Computed values

According to r2SCAN, MnGe₃SSe₃ (space group Cm) (remark: not the ground state; without LO-TO splitting) has a top zone-centre optical mode of 229 cm^-1.
At the r2SCAN level, RuPt2Ni2Ga5 (space group P4mm) (at 2 GPa) shows a cell parameter a of 3.033 Å, a unit-cell edge length c of 14.44 Å, a calculated density of 11.97 g cm⁻³, a mean distance to the closest neighbouring atom of 2.551 Å, a shortest center-to-vertex distance in the Ru coordination polyhedron of 2.561 Å and a distance from Ru to its farthest first-shell neighbor of 3.033 Å.
According to PBEsol, ε-TiO has a density of electronic states g(E) within roughly 0.2 eV on either side of the Fermi level of 0.154 states/eV per atom, a Voigt–Reuss–Hill shear modulus of 143.6 GPa, a Young's modulus (Voigt–Reuss–Hill average) of 358.8 GPa, a c11 of 414.8 GPa, a c12 of 145.4 GPa and a c13 of 148.3 GPa.
At the PBEsol level, Sc₂OsNi intermetallic (space group P4/mmm) shows a mean atomic volume of 16 Å3/atom.
At the PBEsol level, Y₅ScIr₃Pd₃ intermetallic (space group Imm2) (remark: without LO-TO splitting) shows a top zone-centre optical mode of 230 cm^-1.
At the r2SCAN+rVV10 level, Cs2SbF6 (space group Fm-3m) (remark: doubtful: it includes the strain energy of another functional's geometry) shows a formation energy per atom of -2.8 eV per atom.
At the BLYP+D3 level, NaLiZnS2 (space group P3m1) (+1.5% biaxial strain in the (0001) plane, other dimensions held) shows a directional harmonic mean hole mass ⟨1/mh*⟩⁻¹ of 0.757 m₀, a strain energy of 3.229 meV per atom and an avg. in-plane stress (+ = tension) of 1.698 GPa.
At the r2SCAN level, the cesium telluride Cs₂Te₅ (space group C2/m) shows a mean atomic volume of 44 Å3/atom.
At the PET-OMAD-S (machine-learned potential) level, Na4TeO5 (space group I4) (-0.5% biaxial strain in the (110) plane) shows a strain energy of 0.195 meV per atom and an avg. in-plane stress (+ = tension) of -0.489 GPa.
At the PET-OMAD-S (machine-learned potential) level, Hf2MgC (space group Cmcm) shows a lowest optical-branch frequency at the BZ center (negative for an imaginary mode) of -61.23 cm^-1.
At the HSE06+D3(BJ) level, C₁₈H₁₄O₂Se₂ (space group P1̄) (remark: doubtful) shows a directional harmonic mean hole mass ⟨1/mh*⟩⁻¹ of 1.472 m₀.
According to MGGAC, the niobium molybdenum oxide Nb₂MoO₈ (space group Cmm2) has an electron band mass of 1.59 m₀.